When Cu2ScAl [Fm-3m] is calculated with DFT (PBEsol) (remark: not checked against measurements), the ballistic conductance per area (across the (001) plane) is 0.586 ×10¹⁵ S/m², the ballistic conductance per area (across the (110) plane) is 0.610 ×10¹⁵ S/m², the ballistic conductance per area (across the (111) plane) is 0.652 ×10¹⁵ S/m² and the ballistic conductance per area (mean over all planes) is 0.620 ×10¹⁵ S/m².
We ran r2SCAN+rVV10 on r2SCAN geometries on Tl interstitial in hydrogenated amorphous silicon carbonitride (a-SiCN:H, 39 at.% H) (average of the lowest-energy sites of the cells) (remark: not checked against measurements; the glass is a bond-switching model; a charge between them is left out, as it didn't stay on the guest; inside a band) and found that its transition level above valence band (+3/+1) is -0.47 eV.